Relaxed structures from a DFT study of Cr on Si's site at the C core of the Lomer edge dislocation in SiC (F-43m)

They can include metastable forms and reference structures, such as a clean host or a free molecule. Learned potentials proposed many of the starting structures, and made any amorphous part.

The defect in the dipole's cell (C280CrSi279, charge +2, net moment 0.2 μB), relaxed in r2SCAN:
560
Lattice="15.3561 -15.482 -1.5404 15.3562 15.482 1.5401 0 0 12.3218" pbc="T T T"
Si 15.294 -13.822 0.001
C 16.95 -12.727 0.001
C 13.882 -12.648 0.001
Si 15.747 -9.396 0
Si 18.825 -9.445 0
Si 12.74 -9.311 0.001
Si 9.731 -9.196 0
C 20.429 -8.357 0
C 14.277 -8.261 0
C 17.311 -8.306 0
C 8.19 -8.19 0
C 11.271 -8.202 0
Si 6.646 -5.156 0
Si 9.726 -5.156 0
Si 12.736 -5.068 0
Si 15.732 -4.988 0
Si 18.819 -4.952 0
Si 21.963 -4.888 0
Si 25.12 -4.888 0
C 8.187 -4.173 0
C 5.175 -4.056 0.001
C 11.199 -4.054 0
C 14.165 -3.902 0
C 17.215 -3.859 -0.001
C 20.338 -3.794 -0.001
C 26.747 -3.796 0
C 23.541 -3.698 0
Si 7.032 -1.037 0.001
Si 9.336 -1.036 0
Si 4.172 -0.675 0.001
Si 12.194 -0.672 0
Si 1.118 -0.582 0.002
Si 15.249 -0.58 0
Si 18.354 -0.518 0
Si 28.725 -0.519 0.002
Si 21.533 -0.383 -0.006
Si 25.54 -0.387 -0.004
C 15.052 -14.906 1.541
Si 14.069 -11.56 1.546
Si 17.118 -11.633 1.541
C 18.754 -10.564 1.54
C 15.658 -10.491 1.54
C 12.68 -10.362 1.546
Si 8.188 -7.175 1.541
Si 11.275 -7.18 1.541
Si 14.289 -7.193 1.541
Si 17.324 -7.194 1.54
Si 20.433 -7.208 1.54
Si 23.542 -7.213 1.54
C 6.641 -6.173 1.541
C 9.736 -6.171 1.541
C 12.78 -6.114 1.54
C 15.788 -6.08 1.54
C 18.865 -6.077 1.54
C 21.986 -6.04 1.54
Si 8.185 -3.17 1.54
Si 5.246 -3.014 1.541
Si 11.124 -3.013 1.54
Si 14.04 -2.818 1.54
Si 17.095 -2.759 1.54
Si 20.25 -2.675 1.54
Si 26.832 -2.678 1.541
Si 23.536 -2.551 1.54
C 6.768 -2.046 1.541
C 9.603 -2.045 1.54
C 3.925 -1.756 1.541
C 12.445 -1.752 1.54
C 15.465 -1.666 1.54
C 18.559 -1.612 1.54
C 28.521 -1.612 1.541
C 21.767 -1.483 1.54
C 25.31 -1.487 1.54
Si 6.23 1.438 1.541
Si 10.137 1.44 1.54
Si 3.037 1.598 1.541
Si 13.329 1.6 1.54
Si 16.43 1.661 1.54
Si 19.467 1.752 1.54
Si 27.618 1.751 1.541
Si 22.297 2.041 1.54
Cr 24.876 1.978 1.541
C 8.186 2.409 1.54
C 4.771 2.654 1.541
C 11.599 2.654 1.54
C 14.775 2.754 1.54
C 17.843 2.825 1.54
C 20.759 3.041 1.54
C 26.37 3.11 1.541
C 23.632 3.319 1.54
Si 6.62 5.942 1.54
Si 9.753 5.942 1.54
Si 12.905 6.037 1.54
Si 15.987 6.082 1.54
Si 18.998 6.16 1.54
Si 22.01 6.276 1.54
C 8.186 7.107 1.54
C 11.301 7.125 1.54
C 14.421 7.173 1.541
C 17.46 7.213 1.541
C 20.468 7.272 1.54
Si 18.994 10.411 1.541
Si 12.911 10.528 1.541
Si 15.998 10.491 1.541
C 14.514 11.621 1.541
C 17.565 11.576 1.541
Si 15.311 -13.821 3.083
C 13.91 -12.653 3.081
C 16.962 -12.727 3.081
Si 15.747 -9.396 3.081
Si 18.826 -9.445 3.081
Si 12.742 -9.309 3.087
Si 9.73 -9.194 3.09
C 20.43 -8.357 3.08
C 14.278 -8.26 3.082
C 17.311 -8.306 3.08
C 8.188 -8.189 3.082
C 11.272 -8.201 3.082
Si 6.646 -5.157 3.081
Si 9.726 -5.156 3.081
Si 12.736 -5.068 3.08
Si 15.732 -4.988 3.08
Si 18.819 -4.953 3.08
Si 21.963 -4.888 3.081
Si 25.12 -4.888 3.081
C 8.187 -4.173 3.081
C 5.175 -4.056 3.081
C 11.199 -4.054 3.08
C 14.165 -3.901 3.08
C 17.215 -3.859 3.08
C 20.338 -3.794 3.08
C 26.747 -3.796 3.081
C 23.541 -3.698 3.081
Si 7.032 -1.037 3.081
Si 9.336 -1.036 3.08
Si 4.172 -0.675 3.081
Si 12.194 -0.672 3.08
Si 1.118 -0.582 3.081
Si 15.249 -0.58 3.079
Si 18.354 -0.518 3.079
Si 28.725 -0.519 3.08
Si 21.533 -0.383 3.086
Si 25.54 -0.387 3.085
C 5.894 0.379 3.081
C 10.475 0.381 3.08
C 2.79 0.516 3.082
C 13.578 0.518 3.08
C 16.67 0.577 3.08
C 19.768 0.669 3.081
C 27.303 0.674 3.081
C 22.727 1.045 3.094
C 24.304 1.024 3.129
Si 8.186 3.577 3.08
Si 4.903 3.76 3.081
Si 11.468 3.761 3.08
Si 14.611 3.848 3.08
Si 17.665 3.914 3.081
Si 20.622 4.097 3.083
Si 26.482 4.124 3.104
Si 23.563 4.291 3.106
C 6.594 4.78 3.081
C 9.779 4.78 3.08
C 12.975 4.918 3.08
C 16.075 4.987 3.08
C 19.067 5.101 3.078
C 22.029 5.262 3.077
C 25.077 5.282 3.085
Si 11.296 8.273 3.081
Si 14.407 8.285 3.081
Si 17.444 8.284 3.08
Si 20.459 8.297 3.08
C 9.742 9.442 3.081
C 12.865 9.403 3.081
C 15.944 9.397 3.081
C 18.954 9.363 3.081
Si 14.633 12.721 3.081
Si 17.687 12.661 3.081
C 16.261 13.813 3.082
C 15.063 -14.906 4.622
Si 14.074 -11.563 4.623
Si 17.122 -11.633 4.622
C 18.757 -10.563 4.621
C 15.662 -10.49 4.621
C 12.677 -10.371 4.622
Si 8.186 -7.175 4.622
Si 11.275 -7.179 4.623
Si 14.29 -7.192 4.622
Si 17.325 -7.194 4.621
Si 20.433 -7.208 4.621
Si 23.542 -7.213 4.621
C 6.639 -6.173 4.621
C 9.735 -6.171 4.621
C 12.78 -6.113 4.621
C 15.788 -6.079 4.621
C 18.866 -6.077 4.62
C 21.987 -6.04 4.621
Si 8.185 -3.17 4.621
Si 5.246 -3.014 4.621
Si 11.124 -3.013 4.62
Si 14.04 -2.818 4.62
Si 17.095 -2.759 4.62
Si 20.252 -2.675 4.622
Si 26.834 -2.676 4.622
Si 23.538 -2.549 4.622
C 6.768 -2.046 4.621
C 9.604 -2.045 4.62
C 3.926 -1.756 4.621
C 12.445 -1.752 4.62
C 15.465 -1.666 4.62
C 18.56 -1.611 4.62
C 28.523 -1.611 4.62
C 21.769 -1.488 4.623
C 25.314 -1.488 4.626
Si 6.233 1.438 4.621
Si 10.135 1.44 4.62
Si 3.046 1.599 4.622
Si 13.324 1.6 4.62
Si 16.417 1.661 4.62
Si 19.439 1.754 4.622
Si 27.649 1.758 4.627
Si 22.253 2.084 4.632
Si 24.839 2.091 4.64
C 8.187 2.408 4.621
C 4.775 2.654 4.621
C 11.596 2.654 4.621
C 14.767 2.755 4.621
C 17.821 2.826 4.621
C 20.705 3.045 4.621
C 26.387 3.051 4.625
C 23.545 3.317 4.628
Si 6.62 5.942 4.621
Si 9.753 5.943 4.621
Si 12.904 6.037 4.621
Si 15.985 6.082 4.62
Si 18.996 6.16 4.62
Si 22.007 6.277 4.622
C 8.187 7.107 4.621
C 11.3 7.125 4.621
C 14.42 7.173 4.621
C 17.458 7.213 4.62
C 20.465 7.272 4.619
Si 18.994 10.411 4.621
Si 12.911 10.528 4.621
Si 15.998 10.491 4.621
C 14.514 11.621 4.621
C 17.564 11.576 4.621
Si 15.314 -13.82 6.162
C 13.914 -12.653 6.162
C 16.965 -12.726 6.162
Si 15.748 -9.396 6.161
Si 18.826 -9.444 6.161
Si 12.74 -9.314 6.161
Si 9.73 -9.2 6.161
C 20.43 -8.356 6.161
C 14.277 -8.262 6.161
C 17.312 -8.305 6.161
C 8.188 -8.191 6.161
C 11.271 -8.203 6.161
Si 6.646 -5.156 6.161
Si 9.726 -5.155 6.161
Si 12.736 -5.067 6.161
Si 15.733 -4.987 6.161
Si 18.819 -4.952 6.161
Si 21.964 -4.887 6.161
Si 25.121 -4.887 6.161
C 8.186 -4.173 6.161
C 5.174 -4.056 6.162
C 11.199 -4.053 6.161
C 14.165 -3.901 6.16
C 17.215 -3.858 6.16
C 20.338 -3.795 6.161
C 26.747 -3.795 6.162
C 23.542 -3.698 6.161
Si 7.033 -1.038 6.161
Si 9.337 -1.037 6.161
Si 4.176 -0.676 6.162
Si 12.193 -0.672 6.161
Si 1.124 -0.583 6.162
Si 15.247 -0.581 6.16
Si 18.354 -0.518 6.161
Si 28.733 -0.518 6.162
Si 21.548 -0.373 6.162
Si 25.541 -0.373 6.164
C 5.896 0.38 6.162
C 10.474 0.381 6.161
C 2.795 0.516 6.162
C 13.576 0.518 6.161
C 16.667 0.577 6.161
C 19.765 0.671 6.161
C 27.324 0.672 6.162
C 22.732 1.06 6.162
C 24.359 1.06 6.167
Si 8.186 3.577 6.161
Si 4.905 3.76 6.161
Si 11.467 3.761 6.161
Si 14.607 3.849 6.161
Si 17.658 3.916 6.161
Si 20.609 4.099 6.162
Si 26.482 4.106 6.167
Si 23.545 4.291 6.168
C 6.595 4.78 6.161
C 9.778 4.78 6.161
C 12.973 4.918 6.161
C 16.07 4.989 6.161
C 19.057 5.106 6.161
C 22.016 5.269 6.161
C 25.074 5.272 6.162
Si 11.296 8.273 6.161
Si 14.407 8.286 6.161
Si 17.443 8.284 6.161
Si 20.457 8.297 6.16
C 9.742 9.442 6.161
C 12.865 9.403 6.161
C 15.943 9.397 6.161
C 18.953 9.363 6.161
Si 14.633 12.722 6.161
Si 17.687 12.661 6.161
C 16.262 13.813 6.162
C 15.063 -14.906 7.702
Si 14.074 -11.563 7.701
Si 17.122 -11.633 7.702
C 18.757 -10.563 7.702
C 15.662 -10.49 7.702
C 12.677 -10.371 7.701
Si 8.186 -7.175 7.7
Si 11.275 -7.179 7.7
Si 14.29 -7.192 7.7
Si 17.325 -7.194 7.701
Si 20.433 -7.208 7.701
Si 23.543 -7.213 7.701
C 6.639 -6.172 7.702
C 9.735 -6.171 7.701
C 12.78 -6.113 7.7
C 15.788 -6.079 7.7
C 18.866 -6.077 7.701
C 21.987 -6.04 7.701
Si 8.186 -3.17 7.701
Si 5.247 -3.015 7.702
Si 11.124 -3.013 7.701
Si 14.04 -2.818 7.701
Si 17.096 -2.759 7.701
Si 20.254 -2.672 7.701
Si 26.833 -2.673 7.702
Si 23.542 -2.546 7.701
C 6.768 -2.046 7.702
C 9.604 -2.045 7.701
C 3.927 -1.756 7.702
C 12.445 -1.752 7.701
C 15.465 -1.666 7.701
C 18.56 -1.612 7.701
C 28.526 -1.613 7.702
C 21.771 -1.484 7.701
C 25.316 -1.485 7.701
Si 6.235 1.438 7.702
Si 10.134 1.44 7.701
Si 3.048 1.599 7.702
Si 13.323 1.6 7.701
Si 16.416 1.661 7.701
Si 19.439 1.755 7.701
Si 27.652 1.758 7.702
Si 22.256 2.082 7.701
Si 24.836 2.087 7.701
C 8.187 2.408 7.701
C 4.777 2.654 7.702
C 11.595 2.654 7.701
C 14.765 2.755 7.701
C 17.82 2.827 7.701
C 20.705 3.045 7.701
C 26.387 3.049 7.702
C 23.545 3.32 7.701
Si 6.621 5.942 7.701
Si 9.752 5.943 7.701
Si 12.903 6.037 7.701
Si 15.983 6.083 7.701
Si 18.992 6.163 7.701
Si 22.002 6.278 7.701
C 8.186 7.107 7.701
C 11.3 7.125 7.702
C 14.419 7.174 7.702
C 17.455 7.215 7.702
C 20.462 7.275 7.702
Si 18.994 10.41 7.702
Si 12.911 10.528 7.702
Si 15.998 10.491 7.702
C 14.515 11.621 7.701
C 17.565 11.576 7.702
Si 15.311 -13.821 9.241
C 13.91 -12.653 9.242
C 16.962 -12.727 9.242
Si 15.747 -9.396 9.241
Si 18.826 -9.445 9.242
Si 12.742 -9.309 9.236
Si 9.73 -9.194 9.233
C 20.43 -8.357 9.242
C 14.278 -8.26 9.24
C 17.311 -8.306 9.242
C 8.188 -8.189 9.24
C 11.272 -8.201 9.24
Si 6.646 -5.157 9.242
Si 9.726 -5.156 9.241
Si 12.736 -5.068 9.241
Si 15.732 -4.987 9.241
Si 18.819 -4.952 9.241
Si 21.964 -4.887 9.241
Si 25.121 -4.887 9.241
C 8.187 -4.173 9.242
C 5.175 -4.056 9.243
C 11.199 -4.054 9.241
C 14.165 -3.901 9.241
C 17.215 -3.859 9.241
C 20.338 -3.795 9.24
C 26.747 -3.795 9.241
C 23.542 -3.698 9.241
Si 7.033 -1.038 9.242
Si 9.337 -1.037 9.242
Si 4.176 -0.675 9.242
Si 12.193 -0.672 9.241
Si 1.124 -0.583 9.242
Si 15.247 -0.581 9.241
Si 18.354 -0.518 9.24
Si 28.733 -0.518 9.241
Si 21.548 -0.373 9.239
Si 25.541 -0.373 9.238
C 5.896 0.38 9.242
C 10.474 0.381 9.242
C 2.795 0.516 9.242
C 13.576 0.518 9.241
C 16.667 0.577 9.241
C 19.765 0.671 9.241
C 27.323 0.672 9.242
C 22.732 1.06 9.24
C 24.359 1.06 9.236
Si 8.186 3.577 9.242
Si 4.905 3.76 9.242
Si 11.467 3.761 9.242
Si 14.607 3.849 9.241
Si 17.658 3.916 9.24
Si 20.609 4.1 9.239
Si 26.482 4.106 9.236
Si 23.545 4.291 9.235
C 6.595 4.78 9.242
C 9.778 4.78 9.242
C 12.973 4.918 9.242
C 16.07 4.989 9.242
C 19.057 5.106 9.242
C 22.016 5.269 9.241
C 25.074 5.272 9.241
Si 11.296 8.273 9.242
Si 14.407 8.286 9.242
Si 17.443 8.284 9.242
Si 20.458 8.297 9.242
C 9.742 9.442 9.242
C 12.865 9.403 9.242
C 15.943 9.398 9.243
C 18.953 9.363 9.243
Si 14.635 12.721 9.242
Si 17.689 12.66 9.242
C 16.264 13.812 9.242
C 15.052 -14.905 10.783
Si 14.069 -11.56 10.778
Si 17.118 -11.633 10.782
C 18.754 -10.564 10.782
C 15.658 -10.491 10.782
C 12.68 -10.362 10.777
Si 8.188 -7.175 10.781
Si 11.275 -7.18 10.781
Si 14.289 -7.193 10.781
Si 17.324 -7.194 10.781
Si 20.433 -7.208 10.781
Si 23.543 -7.213 10.782
C 6.641 -6.172 10.782
C 9.736 -6.171 10.782
C 12.78 -6.114 10.781
C 15.788 -6.08 10.781
C 18.865 -6.077 10.781
C 21.987 -6.04 10.781
Si 8.186 -3.17 10.782
Si 5.247 -3.014 10.783
Si 11.124 -3.013 10.782
Si 14.04 -2.818 10.781
Si 17.095 -2.759 10.781
Si 20.252 -2.675 10.779
Si 26.834 -2.676 10.781
Si 23.538 -2.549 10.78
C 6.768 -2.046 10.782
C 9.604 -2.045 10.782
C 3.926 -1.756 10.783
C 12.445 -1.752 10.782
C 15.465 -1.666 10.781
C 18.56 -1.611 10.781
C 28.523 -1.611 10.783
C 21.769 -1.488 10.778
C 25.314 -1.488 10.777
Si 6.233 1.438 10.782
Si 10.135 1.44 10.782
Si 3.045 1.599 10.782
Si 13.324 1.6 10.782
Si 16.417 1.661 10.781
Si 19.439 1.754 10.779
Si 27.648 1.758 10.777
Si 22.253 2.084 10.769
Si 24.839 2.091 10.763
C 8.187 2.408 10.782
C 4.775 2.654 10.782
C 11.596 2.654 10.782
C 14.767 2.755 10.781
C 17.821 2.826 10.781
C 20.705 3.045 10.78
C 26.387 3.051 10.779
C 23.545 3.317 10.774
Si 6.62 5.942 10.782
Si 9.753 5.943 10.782
Si 12.904 6.037 10.782
Si 15.985 6.082 10.782
Si 18.996 6.16 10.782
Si 22.007 6.277 10.78
C 8.187 7.107 10.782
C 11.3 7.125 10.782
C 14.42 7.173 10.782
C 17.458 7.214 10.783
C 20.466 7.272 10.784
Si 18.994 10.411 10.783
Si 12.911 10.528 10.782
Si 15.998 10.491 10.783
C 14.515 11.621 10.783
C 17.565 11.576 10.783
C 5.894 0.379 12.322
C 10.475 0.381 12.322
C 2.79 0.516 12.323
C 13.578 0.518 12.322
C 16.67 0.577 12.321
C 19.768 0.669 12.321
C 27.303 0.674 12.322
C 22.727 1.045 12.308
C 24.304 1.025 12.274
Si 8.186 3.577 12.322
Si 4.903 3.76 12.322
Si 11.468 3.761 12.322
Si 14.611 3.848 12.322
Si 17.665 3.914 12.321
Si 20.622 4.097 12.318
Si 26.482 4.124 12.299
Si 23.564 4.291 12.297
C 6.594 4.78 12.322
C 9.779 4.78 12.322
C 12.975 4.918 12.322
C 16.075 4.987 12.323
C 19.067 5.101 12.324
C 22.029 5.262 12.325
C 25.077 5.282 12.318
Si 11.297 8.273 12.322
Si 14.407 8.285 12.323
Si 17.444 8.284 12.323
Si 20.459 8.297 12.323
C 9.742 9.442 12.322
C 12.865 9.403 12.322
C 15.944 9.397 12.323
C 18.954 9.363 12.323
Si 14.633 12.722 12.324
Si 17.687 12.661 12.323
C 16.262 13.813 12.324
